{"formula": "IrSb", "sg": "P63/mmc", "case": "Cu substituting for Ir, 1 in 24", "xc": "rMS-RPBEl", "remark": "doubtful: it includes the strain energy of another functional's geometry", "substitution energy [eV]": 0.07}
{"formula": "CrRhAs", "sg": "P-62m", "case": "(10-10) surface, 22.1 Å film", "xc": "r2SCAN", "remark": "not the ground state", "density of states within about 0.2 eV of the Fermi level [states/eV per atom]": 0.498, "spin polarisation near the Fermi level [%]": 36.29, "largest spin moment on one atom [μB]": 3.699}
{"formula": "MgHfCuZn (1 1 0) surface", "sg": "F-43m, cubic", "case": "film thickness 4.5 Å", "xc": "HISS", "calculated band gap [eV]": 0.00}
{"formula": "K2P3", "sg": "Fddd, orthorhombic", "case": "neutral interstitial K, 40-atom simulation cell", "xc": "PBEsol", "calculated widest gap near the Fermi level [eV]": 0.876, "calculated gap between filled and empty levels [eV]": 0.000}
{"formula": "CsRhSe2 (11-20) surface", "sg": "P-3m1, trigonal", "case": "film thickness 5.8 Å", "xc": "HISS", "calculated band gap [eV]": 0.28}
{"formula": "Ta2WTiC4", "case": "film, in (100) orientation,, thickness ≈ 9 Å, V substituted for the outermost Ti", "xc": "MS-B86bl", "work function [eV]": 3.54}
{"formula": "Ca3MgSO3", "sg": "Amm2, orthorhombic", "xc": "mBJ", "remark": "doubtful", "electron effective mass [m_e]": 0.75}
{"formula": "Cu4Zn2SnPbS8", "sg": "Pm, monoclinic", "xc": "PET-OMAD-S (machine-learned potential)", "transverse speed of sound in a polycrystal [km/s]": 2.279, "elastic Debye temperature [K]": 281.6}
{"formula": "β-ZrSi", "sg": "Cmcm, orthorhombic", "case": "Ti incorporated on the Zr sublattice, 1 in every 12 substituted", "xc": "optB88-vdW", "density of states within about 0.4 eV of the Fermi level [states/eV per atom]": 0.357}
{"formula": "InGa2BP4", "sg": "Pm", "xc": "r2SCAN", "volume [Å³/atom]": 19.0}
{"formula": "PbFAt", "sg": "P4/nmm, tetragonal", "xc": "rev-vdW-DF2", "volume [Å³/atom]": 28.1}
{"formula": "Cs2LiBiCl6", "sg": "Fm-3m, cubic", "case": "Zr incorporated on the Bi sublattice, 1 in every 4 substituted", "xc": "SevenNet-0 (machine-learned potential)", "substitution energy [eV]": -3.67}
{"formula": "Sc3CP", "sg": "Cmcm, orthorhombic", "xc": "r2SCAN", "lattice constant a [Å]": 3.522, "lattice constant b [Å]": 11.07, "lattice constant c [Å]": 8.531, "density [g/cm³]": 3.551, "mean distance to the nearest neighbour [Å]": 2.363, "shortest distance between two atoms [Å]": 2.258}
{"formula": "W2Mo3S9Se", "case": "neutral S vacancy (site 8 of 9) in a sheet, 30-atom cell", "xc": "optPBE-vdW", "remark": "doubtful", "ionization potential [eV]": 5.74}
{"formula": "sphalerite ZnTe", "case": "Si incorporated on the Te sublattice, 1 in every 16 substituted", "xc": "r²SCAN+D3(BJ)-ATM", "remark": "doubtful: the moment doesn't fit the electron count, so bands are partly filled on this k-mesh", "net spin moment of the cell [μB]": 0.889, "largest spin moment on one atom [μB]": 0.171}
{"formula": "SnSi6C4Ge3", "sg": "Cm, monoclinic", "case": "neutral C vacancy (site 2 of 4), 42-atom simulation cell", "xc": "GFN1-xTB (tight binding)", "density of states within about 0.4 eV of the Fermi level [states/eV per atom]": 0.159}
{"formula": "MgCe", "sg": "Pm-3m, cubic", "case": "neutral Mg vacancy, 32-atom simulation cell", "xc": "PBEsol", "mean outward shift of the defect site's first shell of neighbours [Å]": -0.280, "largest shift of a host atom [Å]": 0.280}
{"formula": "AcLaS4 (0 1 0) surface", "sg": "Cm, monoclinic", "case": "film thickness 12.9 Å", "xc": "SCAN", "remark": "doubtful: it includes the strain energy of another functional's geometry", "surface energy [J/m2]": 0.63}
{"formula": "CaPd2Ga3", "sg": "P6/mmm, hexagonal", "case": "Zn incorporated on the Ga sublattice, 1 in every 18 substituted", "xc": "r2SCAN", "lattice constant a [Å]": 5.377, "lattice constant c [Å]": 4.226, "mean distance from the doped site to its 8 nearest neighbours [Å]": 2.648, "change in volume per atom [%]": -0.127}
{"formula": "BaSrPt2Ga2 (11-20) surface", "sg": "P-3m1, trigonal", "case": "film thickness 4.4 Å", "xc": "r2SCAN", "surface energy [J/m2]": 0.72}
{"formula": "La2PdAs", "sg": "Cmcm, orthorhombic", "case": "neutral Pd on the As site, vs. pure elements, 32 atoms/cell", "xc": "PBEsol", "formation energy [eV]": 2.26}
{"formula": "Cu2ZnSnSe4", "sg": "I-42m, tetragonal", "case": "Ti incorporated on the Sn sublattice, 1 in every 5 substituted", "xc": "HSE06", "calculated widest gap near the Fermi level [eV]": 1.006, "calculated gap between filled and empty levels [eV]": 1.006, "lab value": "undoped Cu2ZnSnSe4 (kesterite, I-4): band gap 1.05 eV (direct, at zone centre, diffuse reflectance and transmission)"}
{"formula": "SnSi3CGe3", "sg": "Amm2", "case": "(010) surface, 12.3 Å film", "xc": "PBEsol", "surface energy [J/m2]": 0.55}
{"formula": "BaCoSi", "sg": "P4/nmm", "case": "neutral Ba interstitial, 24-atom cell", "xc": "PBEsol+DMFT", "largest lasting moment of a d shell in the paramagnet [μB]": 0.091, "largest instantaneous moment of a d shell [μB]": 1.349}